Calculated properties

[Ir(C6H5N3)(H2O)5]3+ in water, octahedral, singlet, ligand bound by 1 ring N, protonated at ring N; ligand, in any protonation state: benzotriazole; B3LYP-D4/C-PCM with no outer waters; highest harmonic vibrational frequency: 3762 cm^-1
ditantalum silicide (I4/mcm, tetragonal), freestanding NW (wire axis ∥ [001], D = 0.64 nm), 10-atom Ta6Si4 repeat unit; PBEsol + non-self-consistent spin-orbit coupling on rescaled r²SCAN geometries (remark: functionals differ widely on its moments; run without spin, though it may be magnetic); electronic density of states at the Fermi energy, N(E_F): 0.369 states/(eV atom)
a Si dangling bond (backed by two Si and one O) near the interface of HfO2 on Si(001), 0.6 Å into the Si from interface 2, the lower (001) face of Si against HfO2, total charge -1, reaction: Si-H + H in a bond of the channel → bare Si + H2; HISS (remark: one path at one site in one model; the bonds that change differ from those named; an end point may not be fully relaxed; the path dips below its end; the same calculation in HSE06 missed its lab check); energy of the final state relative to the neutral dangling bond alone, H2 in the gas and an electron at the conduction edge of Si: 0.19 eV
hexagonal lanthanum oxide, pair made of a Ge dopant on a La site and a Si dopant on a La site, charge +1, spin 1/2, about C1 symmetry, nucleus: La with 7 O at 2.33 to 2.76 Å, 3.44 Å from the atom with the most spin, mean of 2 alike; r²SCAN on HSE06 geometries (remark: this charge is never the stable one; the isotropic part lacks core polarization); isotropic hyperfine constant a_iso of ¹³⁹La: 18.8 MHz; anisotropic ¹³⁹La hyperfine coupling constant b (A∥ = a + 2b): 2.08 MHz